Q: What does DD-PBE0 on HSE06 geometries give for the Zn-Zn pair (ZnAl–ZnAl) in AlN (charge state 0, S = 1, approximately Cs symmetry) (remark: sensitive to the k-mesh)?
A: The N↑ − N↓ summed over all Al atoms is 0.01 electrons, the N↑ − N↓ summed over all N atoms is 1.89 electrons and the N↑ − N↓ summed over all Zn atoms is 0.10 electrons.